5-cation-layer unsupported (011) slab of polar Pmn2_1 HfO2, indexed on a 3.4 × 5.1 × 3.8 Å cell, at -3% biaxial strain, bare, faces named by its polarization as cut by PBEsol on r2SCAN+rVV10 geometries (remark: not checked against measurements; the film left that phase as it relaxed, and what it became depends on the search) → slab excess energy over the equally strained bulk, divided by the combined area of both faces 0.763 J/m2, energy relative to the unstrained bulk monoclinic (P21/c) phase 387.0 meV per cation, vacuum level difference between the polar faces (positive minus negative) 0.00 eV
a free-standing (110) film of 16 cation layers cut from rock salt (Fm-3m) GaN, bare by one-shot HSE06 on r2SCAN+rVV10 orbitals and geometries (remark: not checked against measurements; the film's outer layers changed phase) → slab energy in excess of the bulk crystal divided by the total area of both surfaces 0.463 J/m2, relative energy (bulk P63mc wurtzite taken as zero) 1017.1 meV per cation
isolated slab with 6 metal-atom layers built from bulk P42/nmc ZrO2 in the (001) orientation, reference cell for hkl: 3.6 × 3.6 × 5.2 Å, adsorbate loading per face: 1 NH3 per 26 Å² by one-shot HSE06 on r2SCAN+rVV10 orbitals and geometries (remark: not checked against measurements; the film left that phase as it relaxed, and what it became depends on the search) → surface excess energy per unit area relative to the parent crystal and gaseous NH3 at 0 K, averaged over both sides 0.479 J/m2, E_form from bulk monoclinic P21/c and free molecular NH3 at 0 K 225.4 meV per cation